DFT results

perturbation theory (r2SCAN) gives Cs2Se3Si [C2/m, #12] an electronic permittivity, as AMSET was given it of 3.7.

perturbation theory (r2SCAN) gives HgTe3Zn2 [Cc, #9] an electronic permittivity, as AMSET was given it of 9.3.